compound, space group, system, method, average displacement of first-nearest-neighbor atoms away from the defect site [Å], max. displacement of host atoms [Å]
cubic ordered CdSe₀.₇₅S₀.₂₅, P4̄3m, "neutral missing selenium atom (v_Se), 32-atom supercell", PBEsol, -0.483, 0.484